DFT results

crystal  symmetry  case  functional  remark  result
Br1 Cl5 Gd3  P-3m1  -  r2SCAN+rVV10  -  theoretical density 5.07 g/cm³; energy relative to competing phases 2 meV/atom; cohesive energy of the solid 4.67 eV per atom
Al1 P5 Si2  Cc  -  r2SCAN meta-GGA  -  calculated energy gap 0.00 eV
Cr1 Fe1 Ni2  Pmma  double counting: fixed, kelvin: 600  PBEsol+DMFT at 600 K with a fixed double counting  -  magnetic-ion character at the poorer band edge in DMFT, set to 0 if gapless or if a wide band determines the gap 0.0 %
Mn2 O6 Sb1 V1  R-3  -  r2SCAN+U  the magnetic order is undecided  largest local moment 4.18 μB; saturation magnetization 0.00 T; spin polarization ratio at the Fermi energy (absolute value) 0.0 %
Ruddlesden-Popper Ba2SnO4  I4/mmm  -  HSE06 hybrid DFT  -  calculated minimum direct band gap 4.82 eV
F6 Hg2 K1 Ta1  Fm-3m  -  r2SCAN meta-GGA  -  shear modulus 3 GPa; elastic modulus (E) 10 GPa
Ta5C2PS2  P3m1  -  r2SCAN+rVV10  -  IP of the freestanding monolayer 5.73 eV; vacuum level difference across the freestanding monolayer 0.57 eV; calculated bandgap difference ΔE_g (isolated layer minus bulk crystal) 0.00 eV; net sheet magnetisation of a free-standing layer 0 μB per nm²; E_exf per unit area 27.0 meV Å⁻²
Ag5Au3Hg4P8  P2/m  -  r2SCAN+rVV10  -  volume per atom 21.2 Å3/atom